{"formula": "Mg(OH)2", "sg": "No. 8", "xc": "vdW-DF-cx", "calculated smallest direct band-gap energy Eg,dir [eV]": 4.53}
{"formula": "NaAuF4", "sg": "No. 140", "xc": "hybrid DFT (HSE06)", "calculated smallest direct band-gap energy Eg,dir [eV]": 4.24}
{"formula": "TlAsO2", "sg": "No. 9", "xc": "HSE06+D3", "calculated smallest direct band-gap energy Eg,dir [eV]": 3.40, "ρ [g/cm³]": 7.11, "energy above the lowest-energy combination of other phases [meV/atom]": 2}
{"formula": "RhVO4", "sg": "No. 4", "xc": "hybrid DFT (HSE06)", "calculated smallest direct band-gap energy Eg,dir [eV]": 1.50}
{"formula": "β-Na2ThF6", "xc": "hybrid DFT (HSE06)", "calculated smallest direct band-gap energy Eg,dir [eV]": 9.17}
{"formula": "CaMg2Zn3P4", "sg": "No. 164", "xc": "r2SCANh", "calculated smallest direct band-gap energy Eg,dir [eV]": 2.31, "ρ [g/cm³]": 3.62}
{"formula": "Mg2HgP2", "sg": "No. 166", "xc": "r2SCANh", "calculated smallest direct band-gap energy Eg,dir [eV]": 2.39, "ρ [g/cm³]": 4.00, "energy above the lowest-energy combination of other phases [meV/atom]": 101}
{"formula": "Cs2NaAlP2", "sg": "Ibam", "xc": "hybrid DFT (HSE06)", "calculated smallest direct band-gap energy Eg,dir [eV]": 2.51}
{"formula": "ordered RbMg0.5Hg0.5F3", "sg": "No. 225", "xc": "PBE0", "calculated smallest direct band-gap energy Eg,dir [eV]": 5.87, "ρ [g/cm³]": 5.31}
{"formula": "rhombohedral YOCl", "xc": "HSE06+D3", "calculated smallest direct band-gap energy Eg,dir [eV]": 6.32, "ρ [g/cm³]": 4.17, "energy above the lowest-energy combination of other phases [meV/atom]": 9}
{"formula": "ZnBe2N2", "sg": "No. 160", "xc": "hybrid DFT (HSE06)", "calculated smallest direct band-gap energy Eg,dir [eV]": 3.63, "ρ [g/cm³]": 4.54}
{"formula": "Ac3Au3Sb4", "sg": "I-43d", "xc": "hybrid DFT (HSE06)", "calculated smallest direct band-gap energy Eg,dir [eV]": 1.03}
{"formula": "Sb2Te2S", "sg": "No. 166", "xc": "hybrid DFT (HSE06)", "calculated smallest direct band-gap energy Eg,dir [eV]": 0.46}
{"formula": "AgPtF6", "sg": "No. 2", "xc": "r2SCAN+rVV10", "calculated smallest direct band-gap energy Eg,dir [eV]": 0.34}
{"formula": "α-TiNI", "xc": "DFT (r2SCAN)", "calculated smallest direct band-gap energy Eg,dir [eV]": 0.10}
{"formula": "Mg3P2", "sg": "No. 12", "xc": "hybrid DFT (HSE06)", "calculated smallest direct band-gap energy Eg,dir [eV]": 2.51, "experiment": "Mg3P2 (Ia-3): band gap = 1.6 eV (approximate value)"}
{"formula": "Hf2GeO6", "sg": "P321", "xc": "hybrid DFT (HSE06)", "calculated smallest direct band-gap energy Eg,dir [eV]": 5.52, "ρ [g/cm³]": 8.59}
{"formula": "CuBeInS3", "sg": "No. 9", "xc": "hybrid DFT (HSE06)", "calculated smallest direct band-gap energy Eg,dir [eV]": 2.21}
{"formula": "RbBePO4", "sg": "No. 33", "xc": "DFT (r2SCAN)", "calculated smallest direct band-gap energy Eg,dir [eV]": 5.97}
{"formula": "BaCa2MgSi2O8", "sg": "No. 147", "xc": "hybrid DFT (HSE06)", "calculated smallest direct band-gap energy Eg,dir [eV]": 7.05, "ρ [g/cm³]": 4.07, "energy above the lowest-energy combination of other phases [meV/atom]": 12}
{"formula": "Na4IrO4", "sg": "No. 47", "xc": "DFT (r2SCAN)", "calculated smallest direct band-gap energy Eg,dir [eV]": 0.45}
{"formula": "CsTlPdF6", "sg": "F-43m", "xc": "hybrid DFT (HSE06)", "calculated smallest direct band-gap energy Eg,dir [eV]": 2.79, "ρ [g/cm³]": 5.56}
{"formula": "alpha-P4S4", "sg": "C2/c", "xc": "hybrid DFT (HSE06)", "calculated smallest direct band-gap energy Eg,dir [eV]": 2.98}
{"formula": "CaB2O4", "sg": "No. 15", "xc": "hybrid DFT (HSE06)", "calculated smallest direct band-gap energy Eg,dir [eV]": 7.43}
{"formula": "KInAt4", "sg": "No. 121", "xc": "DFT (r2SCAN)", "calculated smallest direct band-gap energy Eg,dir [eV]": 2.25}
{"formula": "Mn3S3·2H2O", "sg": "No. 5", "xc": "r2SCAN+rVV10", "calculated smallest direct band-gap energy Eg,dir [eV]": 1.93}
{"formula": "Cs2Pb3S4", "sg": "No. 72", "xc": "DFT (PBE)", "calculated smallest direct band-gap energy Eg,dir [eV]": 1.39}
{"formula": "NaF3", "sg": "No. 166", "xc": "DFT (r2SCAN)", "calculated smallest direct band-gap energy Eg,dir [eV]": 3.03}
{"formula": "CsSiO2(OH)", "sg": "Cc", "xc": "hybrid DFT (HSE06)", "calculated smallest direct band-gap energy Eg,dir [eV]": 6.54}
{"formula": "Hf2GeSiO8", "sg": "I-4", "xc": "hybrid DFT (HSE06)", "calculated smallest direct band-gap energy Eg,dir [eV]": 6.63}
{"formula": "CsC2N3", "sg": "No. 189", "xc": "hybrid DFT (HSE06)", "calculated smallest direct band-gap energy Eg,dir [eV]": 4.10}
{"formula": "TlAuF4", "sg": "No. 83", "xc": "hybrid DFT (HSE06)", "calculated smallest direct band-gap energy Eg,dir [eV]": 2.70}